Computed values

the aqueous cleavage of the Si-N bond of Si(NHSiH3)2F-NHSiH3 (a cluster model of silicon nitride) by F⁻ (3 further explicit waters, etchant at 1 mol/L, associative path) was studied in PBE0-D3(BJ)/SMD//B3LYP-D4 (remark: this method missed its lab check; ωB97M-V's Si-N barriers are far below those from measured etch rates), where its Gibbs energy barrier at 25 °C (largest rise from the reactants or any minimum reached first) equals 90.3 kJ/mol and its log10 of the Eyring rate per bond in s⁻¹ (25 °C, 1 mol/L of etchant) equals -3.0. Within LC-ωPBE-D3(BJ)/SMD//B3LYP-D4, Ge–O bond cleavage in Ge(OH)$_{3}$-OH by F⁻ in aqueous solution (3 additional explicit water molecules, 1 M etchant, associative mechanism) (remark: this method missed its lab check) is found to have a Gibbs energy barrier at 25 °C (largest rise from the reactants or any minimum reached first) of 77.5 kJ/mol and a log10 of the Eyring rate per bond in s⁻¹ (25 °C, 1 mol/L of etchant) of -0.8. Within LC-ωPBE-D3(BJ)/SMD//B3LYP-D4, Si-N bond scission by aqueous HF in Si(NH$_{2}$)$_{2}$F-NH$_{2}$ (a model cluster for Si3N4) (3 additional explicit water molecules, 1 M etchant, associative mechanism) (remark: this method missed its lab check; ωB97M-V's Si-N barriers are far below those from measured etch rates) is found to have a Gibbs energy barrier at 25 °C (largest rise from the reactants or any minimum reached first) of 31.8 kJ/mol and a log10 of the Eyring rate per bond in s⁻¹ (25 °C, 1 mol/L of etchant) of 7.2. aqueous Si–N bond cleavage in Si(NH$_{2}$)$_{2}$(OH)-NHSiH$_{3}$ (Si3N4 cluster model) by H2O with the assistance of H$_{2}$SO$_{4}$ (associative alternative to the most favorable pathway found, 1 M etchant as a preformed complex, 3 added explicit waters) was studied in ωB97M-V/SMD//B3LYP-D4 (remark: this method missed its lab check; ωB97M-V's Si-N barriers are far below those from measured etch rates), where its Gibbs energy barrier at 25 °C (largest rise from the reactants or any minimum reached first) equals 45.4 kJ/mol.